Computed values

1. calcium copper boride CaCu3B (space group P4mm, No. 99): r²SCAN formation energy -0.1 eV/atom